ScRuBi2O6 [P4/mmm] | MACE-MPA-0 (machine-learned potential) | shear modulus (Hill average) 55.24 GPa | Young's modulus (Hill average) 148.7 GPa | elastic constant C11 238.3 GPa | elastic constant C12 125.9 GPa | elastic constant C13 113.3 GPa | elastic constant C33 262.8 GPa
HfCo4Zn2Ge [P4/mmm], on the lattice of HfRu4Zn2Ge | MACE-MPA-0 (machine-learned potential) | shear modulus (Hill average) 33.88 GPa | Young's modulus (Hill average) 88.36 GPa | elastic constant C11 137.9 GPa | elastic constant C12 22.94 GPa | elastic constant C13 67.02 GPa | elastic constant C33 87.57 GPa
ordered In0.75Al0.125Ga0.125P [Amm2] | MACE-MPA-0 (machine-learned potential) | shear modulus (Hill average) 32.25 GPa | Young's modulus (Hill average) 84.52 GPa | Poisson's ratio (Hill average) 0.310 | Vickers hardness (empirical estimate) 4.870 GPa | longitudinal speed of sound in a polycrystal 5.238 km/s | transverse speed of sound in a polycrystal 2.747 km/s
Ca3SeTe2 [P-3m1], on the lattice of Ca3STe2 | SevenNet-0 (machine-learned potential) | shear modulus (Hill average) 21.36 GPa | Young's modulus (Hill average) 55.69 GPa | elastic constant C11 74.96 GPa | elastic constant C12 31.84 GPa | elastic constant C13 35.87 GPa | elastic constant C33 67.99 GPa
Ag2MnGeSe4 [I-42m] | PET-OMat-S (machine-learned potential) | shear modulus (Hill average) 15.90 GPa | Young's modulus (Hill average) 43.03 GPa | elastic constant C11 59.99 GPa | elastic constant C12 43.51 GPa | elastic constant C13 42.00 GPa | elastic constant C33 65.71 GPa
TaMoCo2 [P21/m] | MACE-MPA-0 (machine-learned potential) | shear modulus (Hill average) 72.55 GPa | Young's modulus (Hill average) 197.7 GPa | Poisson's ratio (Hill average) 0.362 | longitudinal speed of sound in a polycrystal 5.250 km/s | transverse speed of sound in a polycrystal 2.439 km/s | elastic Debye temperature 344.0 K
RhPdIn2 [Pm-3m] | MACE-MPA-0 (machine-learned potential) | shear modulus (Hill average) 27.93 GPa | Young's modulus (Hill average) 77.90 GPa | highest zone-centre vibration of the computed cell 172.8 cm⁻¹ | energy relative to the Fm-3m order -10.54 meV/atom | Poisson's ratio (Hill average) 0.395
Cu8AgNiPt2 [P2/m] | EAM (force field) | shear modulus (Hill average) 40.30 GPa | Young's modulus (Hill average) 109.4 GPa | Poisson's ratio (Hill average) 0.357 | longitudinal speed of sound in a polycrystal 3.889 km/s | transverse speed of sound in a polycrystal 1.833 km/s | elastic Debye temperature 266.2 K
SnPbTe2 [P4/mmm] | r²SCAN | shear modulus (Hill average) 28.12 GPa | Young's modulus (Hill average) 69.34 GPa | elastic constant C11 79.14 GPa | elastic constant C12 45.87 GPa | elastic constant C13 4.77 GPa
CuCsF6 [R-3] | HSE | shear modulus (Hill average) 4.64 GPa | Young's modulus (Hill average) 12.10 GPa | elastic constant C11 16.76 GPa | elastic constant C12 5.83 GPa | elastic constant C13 5.24 GPa | elastic constant C33 27.99 GPa
MgLi2SiTe4 [I-4] | PET-OMat-S (machine-learned potential) | shear modulus (Hill average) 11.50 GPa | Young's modulus (Hill average) 29.99 GPa | elastic constant C11 35.64 GPa | elastic constant C12 18.59 GPa | elastic constant C13 21.53 GPa | elastic constant C33 35.52 GPa
Zn3Hg2MgSe6 [Cm] | PET-OMAD-S (machine-learned potential) | shear modulus (Hill average) 17.08 GPa | Young's modulus (Hill average) 46.36 GPa | Poisson's ratio (Hill average) 0.357 | longitudinal speed of sound in a polycrystal 3.562 km/s | transverse speed of sound in a polycrystal 1.678 km/s | elastic Debye temperature 192.3 K
Bi2Ba5OSe [P4/mmm], on the lattice of Ba5Bi2OTe | SevenNet-0+D3(BJ) (machine-learned potential) | shear modulus (Hill average) 13.29 GPa | Young's modulus (Hill average) 34.51 GPa | elastic constant C11 50.21 GPa | elastic constant C12 20.99 GPa | elastic constant C13 17.86 GPa | elastic constant C33 43.45 GPa
Al2MnTa [P4/mmm], on the lattice of VMnAl2 | PET-OMat-S (machine-learned potential) | shear modulus (Hill average) 73.92 GPa | Young's modulus (Hill average) 194.3 GPa | elastic constant C11 391.4 GPa | elastic constant C12 29.86 GPa | elastic constant C13 161.6 GPa | elastic constant C33 164.6 GPa
Ir2AlGa [Fm-3m] | GGA-PBEsol | shear modulus (Hill average) 68.01 GPa | Young's modulus (Hill average) 187.1 GPa | elastic constant C11 293.1 GPa | elastic constant C12 229.7 GPa | elastic constant C44 112.7 GPa | Poisson's ratio (Hill average) 0.376
Pd3Zr [Pm-3m], on the lattice of YPd3 | r²SCAN (remark: doubtful: differences from other cells or methods may come from unequal k-meshes, smearings or other settings) | shear modulus (Hill average) 61.56 GPa | Young's modulus (Hill average) 159.3 GPa | elastic constant C11 197.5 GPa | elastic constant C12 94.76 GPa | elastic constant C44 69.46 GPa
PuNi3 [Pm-3m] | SevenNet-l3i5 (machine-learned potential) | shear modulus (Hill average) 46.77 GPa | Young's modulus (Hill average) 127.2 GPa | elastic constant C11 202.4 GPa | elastic constant C12 125.9 GPa | elastic constant C44 53.48 GPa | Poisson's ratio (Hill average) 0.360
SnInHf [Cmcm] | PET-MAD-S 1.6 (machine-learned potential) | shear modulus (Hill average) 49.04 GPa | Young's modulus (Hill average) 123.2 GPa | Poisson's ratio (Hill average) 0.256 | longitudinal speed of sound in a polycrystal 3.813 km/s | transverse speed of sound in a polycrystal 2.184 km/s | elastic Debye temperature 257.1 K
Zn2SnHgTe4 [C2/m] | MACE-MPA-0 (machine-learned potential) | shear modulus (Hill average) 7.99 GPa | Young's modulus (Hill average) 22.47 GPa | Poisson's ratio (Hill average) 0.406 | longitudinal speed of sound in a polycrystal 2.632 km/s | transverse speed of sound in a polycrystal 1.048 km/s | elastic Debye temperature 117.2 K
GaZn3Pd2Sc3 [P-6] | MACE-MPA-0 (machine-learned potential) | shear modulus (Hill average) 35.51 GPa | Young's modulus (Hill average) 93.40 GPa | elastic constant C11 139.5 GPa | elastic constant C12 62.56 GPa | elastic constant C13 71.72 GPa | elastic constant C33 87.34 GPa
Ca4P2BrI [R-3m] | PET-MAD-S 1.6 (machine-learned potential) | shear modulus (Hill average) 22.18 GPa | Young's modulus (Hill average) 55.27 GPa | elastic constant C11 70.28 GPa | elastic constant C12 21.80 GPa | elastic constant C13 21.45 GPa | elastic constant C33 58.07 GPa
ordered ScRu2Ga0.5In0.5 [P4/mmm] | PET-MAD-S 1.6 (machine-learned potential) | shear modulus (Hill average) 64.90 GPa | Young's modulus (Hill average) 171.8 GPa | elastic constant C11 250.8 GPa | elastic constant C12 106.3 GPa | elastic constant C13 124.4 GPa | elastic constant C33 245.4 GPa
ReMoTaSe6 [Cm] | SevenNet-0+D3(BJ) (machine-learned potential) | shear modulus (Hill average) 17.52 GPa | Young's modulus (Hill average) 47.22 GPa | Poisson's ratio (Hill average) 0.348
CdFe2Mn [P4/mmm] | PET-OMat-S (machine-learned potential) | shear modulus (Hill average) 38.41 GPa | Young's modulus (Hill average) 101.3 GPa | elastic constant C11 119.3 GPa | elastic constant C12 99.11 GPa | elastic constant C13 69.18 GPa | elastic constant C33 126.4 GPa